Simulation summary

formula, case, functional, "lowest calculated energy vs. the NN pair (charge +2, separation 6.11 Å) [eV]"
sphalerite zinc telluride, Cl–Cl defect pair (Cl_Te–Cl_Te), DFT-r2SCAN, -0.02